Compound & Space group & Case & Theory & Remark & Result \\
\hline
hexagonal Ti & P6$_{3}$/mmc & isolated [10-10] wire in vacuum, 0.78 nm in diameter,, 14 atoms per repeat & RPBE on rescaled r2SCAN geometries & partly reconstructed from the ideal cut; a lower magnetic state may have been missed; functionals differ widely on its moments & max. site magnetic moment 0.12 Bohr magnetons; minimum local magnetic moment (negative if antiparallel to the largest) -0.04 Bohr magnetons; summed site magnetic moments Σm_i per 14-atom cell 0.17 Bohr magnetons \\
tetragonal TiAl & P4/mmm & decohesion between adjacent (100) planes, L10 structure, cut between atomic planes 1.99 Å apart, with Ti and Al outermost on both sides & DFT-r2SCAN & r2SCAN probably overstates the clean faces' magnetism & maximum local magnetic moment at a rigid opening of 0.45 Å 0.37 Bohr magnetons; maximum local magnetic moment at a rigid opening of 0.6 Å 0.38 Bohr magnetons; maximum local magnetic moment at a rigid opening of 0.71 Å 0.40 Bohr magnetons; maximum local magnetic moment at a rigid opening of 0.8 Å 0.64 Bohr magnetons; maximum local magnetic moment at a rigid opening of 1.05 Å 0.75 Bohr magnetons; maximum local magnetic moment at a rigid opening of 1.4 Å 0.80 Bohr magnetons \\
cubic CoSi & P2$_{1}$3 & freestanding 0.76 nm (111) film, 12 atomic layers, unlike faces with the top one Co-terminated and cut 0.71 Å above the next Si layer, with 3 O atoms/nm² adsorbed in an ordered layer on the top face & DFT-r2SCAN & magnetic here, unlike the bulk, perhaps spuriously; functionals differ widely on its moments & max. site magnetic moment 1.04 Bohr magnetons; minimum local magnetic moment (negative if antiparallel to the largest) -0.39 Bohr magnetons; summed site magnetic moments Σm_i per 25-atom cell 8.57 Bohr magnetons \\
Os2Al3 & I4/mmm & free-standing 0.77 nm diameter [110] nanowire, 15 atoms per repeat, as Al9Os6 & RPBE on rescaled r2SCAN geometries & - & max. site magnetic moment 0.26 Bohr magnetons; minimum local magnetic moment (negative if antiparallel to the largest) 0.00 Bohr magnetons; summed site magnetic moments Σm_i per 15-atom cell 1.08 Bohr magnetons \\
tetragonal Al$_{3}$Zr & I4/mmm & isolated [100] wire in vacuum, 0.47 nm in diameter,, D023 structure, 4 atoms per repeat, as Al3Zr & PBEsol on rescaled r2SCAN geometries & functionals differ widely on its moments & max. site magnetic moment 0.00 Bohr magnetons \\
tetragonal Mo$_{2}$N & I4$_{1}$/amd & freestanding 0.21 nm (100) film, 1 atomic layer & DFT-r2SCAN & magnetic here, unlike the bulk, perhaps spuriously & max. site magnetic moment 2.12 Bohr magnetons; minimum local magnetic moment (negative if antiparallel to the largest) -2.12 Bohr magnetons; summed site magnetic moments Σm_i per 6-atom cell 0.00 Bohr magnetons \\
tetragonal Ta$_{2}$Si & I4/mcm & isolated [110] wire in vacuum, 0.84 nm in diameter,, 30 atoms per repeat, as Ta20Si10 & RPBE on rescaled r2SCAN geometries & partly reconstructed from the ideal cut & max. site magnetic moment 0.16 Bohr magnetons; minimum local magnetic moment (negative if antiparallel to the largest) -0.03 Bohr magnetons; summed site magnetic moments Σm_i per 30-atom cell 0.62 Bohr magnetons \\
Ni & Fm-3m & free-standing 0.99 nm diameter [110] nanowire, 18 atoms per repeat & r2SCAN on rescaled PBEsol geometries & - & max. site magnetic moment 0.86 Bohr magnetons; minimum local magnetic moment (negative if antiparallel to the largest) 0.75 Bohr magnetons; summed site magnetic moments Σm_i per 18-atom cell 14.54 Bohr magnetons \\